Computed values

Q: What does HSE06-D3(BJ)//r²SCAN+rVV10 give for the reaction Mg* + Cl* + Htfac(g) → Mg(tfac)* + HCl(g) (tfac = trifluoroacetylacetonate) at a top Mg atom (originally bonded to 5 Cl) on MgCl2(10-14) (periodic surface cell, 1.56 nm² in area) (remark: not checked against measurements)?
A: The reaction energy ΔE for taking up the ligand is -0.05 eV.

Q: What does ωB97M-V//r²SCAN+rVV10 give for the reaction Zr(NH2)3* + F* + NH3(g) → Zr(NH2)4* + HF(g) at a top Zr atom (originally bonded to 6 F; already out on the surface, 6.4 Å from its lattice site) on fluorine-terminated m-ZrO2(-111) with a F surface density of 18.0 nm⁻² (on a reconstructed surface, cell area 1.33 nm²) (remark: not checked against measurements; a state may be metastable; includes a rearrangement of the surface; the surface has many rebuilt forms, and lower ones may exist; the surface is metastable, as it has a lower form)?
A: The reaction energy ΔE for taking up the ligand is 0.94 eV.

Q: What does HSE06-D3(BJ)//r²SCAN+rVV10 give for the reaction Zr(acnac)2* + F* + Hacnac(g) → Zr(acnac)3* + HF(g) (acnac = 4-iminopent-2-en-2-olate) at the added Zr atom (originally bonded to 6 F) on β-ZrF4(100) plus one ZrF4 formula unit (periodic surface cell, 1.54 nm² in area) (remark: not checked against measurements; a state may be metastable)?
A: The reaction energy ΔE for taking up the ligand is 0.26 eV.

Q: What does ωB97M-V//r²SCAN+rVV10 give for the reaction Hf(C2H5)3* + F* + C2H6(g) → Hf(C2H5)4* + HF(g) at a top Hf atom (originally bonded to 6 F) on HfF4(-111) (1.78 nm² cell) (remark: not checked against measurements)?
A: The reaction energy ΔE for taking up the ligand is 2.94 eV.

Task: estimate the rev-vdW-DF2//r²SCAN+rVV10 result for the reaction Sn(HCOO)2* + F* + HCOOH(g) → Sn(HCOO)3* + HF(g) at a top Sn atom (originally bonded to 6 F) on SnF4(001) (1.65 nm² cell) (remark: not checked against measurements).
Answer: reaction energy ΔE for taking up the ligand 0.14 eV

Task: estimate the r²SCAN+rVV10 result for the reaction Li* + F* + NH3(g) → Li(NH2)* + HF(g) at a top Li atom (originally bonded to 5 F) on LiF(100) (periodic surface cell, 1.18 nm² in area) (remark: not checked against measurements).
Answer: reaction energy ΔE for taking up the ligand 2.32 eV

Task: estimate the RPBE//r²SCAN+rVV10 result for the reaction Ga(tfac)2* + F* + Htfac(g) → Ga(tfac)3* + HF(g) (tfac = trifluoroacetylacetonate) at a top Ga atom (originally bonded to 5 F) on GaF3(01-12) surface at its five-coordinated site (periodic surface cell, 2.01 nm² in area) (remark: not checked against measurements; a state may be metastable).
Answer: reaction energy ΔE for taking up the ligand 1.62 eV

Task: estimate the rev-vdW-DF2//r²SCAN+rVV10 result for the reaction Si(HCOO)2* + HCOOH(g) → Si(HCOO)3* + H* (on O) at a top Si atom (originally bonded to 4 O) on amorphous SiO2 with a free OH coverage of 1.4 per nm² (periodic surface cell, 1.45 nm² in area) (remark: not checked against measurements; a state is an ion pair, not a neutral adsorbed molecule; a state may be metastable; another Si also takes a fifth neighbour, which the equation doesn't show; one patch of a glass that a learned potential made; the site is in a strained three-membered ring; the surface is metastable, as it has a lower form).
Answer: reaction energy ΔE for taking up the ligand -0.33 eV

Q: What does HSE06-D3(BJ)//r²SCAN+rVV10 give for the reaction La* + Cl* + HNMe2(g) → La(NMe2)* + HCl(g) at a top La atom (originally bonded to 8 Cl) on LaCl3(10-10) (1.96 nm² cell) (remark: not checked against measurements)?
A: The reaction energy ΔE for taking up the ligand is 1.51 eV.

Q: What does RPBE//r²SCAN+rVV10 give for the reaction Ga(dmae)2* + F* + Hdmae(g) → Ga(dmae)3* + HF(g) (dmae = 2-dimethylaminoethoxide) at a top Ga atom (originally bonded to 3 F and 2 O) on fluorinated (010)-oriented beta-phase Ga2O3, fluorine areal density 11.6×10¹⁴ cm⁻² (periodic surface cell, 1.37 nm² in area) (remark: not checked against measurements; a state may be metastable; crowded by its periodic images; the surface is metastable, as it has a lower form)?
A: The reaction energy ΔE for taking up the ligand is 1.46 eV.

Task: estimate the r²SCAN+rVV10 result for the reaction Sc(CO)* + CO(g) → Sc(CO)2* at a top Sc atom (originally bonded to 6 F) on ScF3(100) at its sixfold site (1.62 nm² cell) (remark: not checked against measurements; a state may be metastable).
Answer: reaction energy ΔE for taking up the ligand 0.19 eV

Q: What does HSE06-D3(BJ)//r²SCAN+rVV10 give for the reaction Mn* + Cl* + HBr(g) → MnBr* + HCl(g) at a top Mn atom (originally bonded to 5 Cl) on MnCl2(10-14) (periodic surface cell, 1.58 nm² in area) (remark: not checked against measurements)?
A: The reaction energy ΔE for taking up the ligand is -0.17 eV.

Q: What does ωB97M-V//r²SCAN+rVV10 give for the reaction Al(CH3COO)2* + F* + CH3COOH(g) → Al(CH3COO)3* + HF(g) at the added Al atom (originally bonded to 5 F) on α-AlF3(01-12) with one extra AlF3 formula unit (periodic surface cell, 1.92 nm² in area) (remark: not checked against measurements; a state is an ion pair, not a neutral adsorbed molecule; a state may be metastable)?
A: The reaction energy ΔE for taking up the ligand is 0.11 eV.

Task: estimate the RPBE//r²SCAN+rVV10 result for the reaction CdCl* + F* + SiCl4(g) → CdCl2* + SiFCl3(g) at a top Cd atom (originally bonded to 7 F) on CdF2(111) (periodic surface cell, 1.50 nm² in area) (remark: not checked against measurements).
Answer: reaction energy ΔE for taking up the ligand -0.94 eV

Task: estimate the HSE06-D3(BJ)//r²SCAN+rVV10 result for the reaction Ag* + THF(g) → Ag(THF)* at a top Ag atom (originally bonded to 4 Cl) on AgCl(100) (periodic surface cell, 1.81 nm² in area) (remark: not checked against measurements; the whole slab distorted, so it may not be the real surface).
Answer: reaction energy ΔE for taking up the ligand -0.62 eV

Q: What does ωB97M-V//r²SCAN+rVV10 give for the reaction Ga(OiPr)* + Cl* + iPrOH(g) → Ga(OiPr)2* + HCl(g) at a top Ga atom (originally bonded to 3 N and 2 Cl) on GaN(0001) with 75 % Cl coverage relative to top-layer Ga (periodic surface cell, 1.05 nm² in area) (remark: not checked against measurements; a state may be metastable; the polar slab has an unscreened field)?
A: The reaction energy ΔE for taking up the ligand is 0.70 eV.